* Ca₂AlNbO₆ (space group I4/m): DFT (r2SCAN) lowest zone-center optical phonon frequency (negative if imaginary) -104.1 cm-1, mean electronic dielectric constant ε∞ 4.250, long-wavelength index of refraction (isotropic average) 2.062, optical anisotropy Δn (ne − no) 0.025